DFT results

Task: estimate the DFT-LDA result for SnGe5Se3Te2S [Cm] (remark: doubtful: it includes the strain energy of another functional's geometry).
Answer: E_mix (ref. SnGe5Se3Te3 and SnGe5Se3S3, both Cm) 9.764 meV/atom